Computed values

Q: What does optB88-vdW//rev-vdW-DF2 give for COOH adsorbed on Mo(110) precovered with 10.7 F per nm² (1.12 nm² cell) (remark: the same calculation in rev-vdW-DF2 missed its lab check on clean surfaces; the layer rearranges into a higher form than its reference, and a lower one may exist; the layer has a lower arrangement that the search missed)?
A: The E_f [H2O(g)/CH4(g)/H2(g) reference] is 0.51 eV and the ΔΔE_ads vs. clean surface (positive = weaker binding) is 0.00 eV.

Task: estimate the rev-vdW-DF2 result for CCHCH2CCCH2CH2CHO(ads) on Ru(0001) (remark: this method missed its lab check).
Answer: E_f [CH4(g)/H2O(g)/H2(g) reference] 6.34 eV

Q: What does optB88-vdW//rev-vdW-DF2 give for SiCl adsorbed on Co(0001) (remark: the same calculation in rev-vdW-DF2 missed its lab check; some starts fell apart, so it may be short-lived)?
A: The E_f [SiH4(g)/HCl(g)/H2(g) reference] is -1.94 eV.

Q: What does rev-vdW-DF2 give for RhH(PF3)3 adsorbed on Al/Rh-terminated RhAl(110) (remark: this method missed its lab check; some starts fell apart, so it may be short-lived)?
A: The formation energy taking Rh(s), HF(g), PH3(g) and H2(g) as the reference states is -8.05 eV.